Computed values

| compound | system | method | remark | bond length P-Ag (at the defect, 64-site cell, one k-point) [Å] |
|---|---|---|---|---|
| CdTe | defect pair of a silver atom occupying a cadmium lattice site and a phosphorus atom occupying a tellurium lattice site, charge +2, Cs symmetry | HSE06 at r2SCAN's lattice | the structure may be metastable in r2SCAN | 2.345 |